First-principles data

* AgFe3O6 (P-31m): r²SCAN+U magnetic moment 0.30 μB/atom
* Mn2FeS3 (P6322): DFT (r2SCAN) magnetic moment 0.00 μB/atom
* Pt8Sb6Te2Cl3 (P-3m1): DFT (r2SCAN) magnetic moment 0.00 μB/atom
* RbPdF4 (C2/c): DFT (r2SCAN) magnetic moment 0.00 μB/atom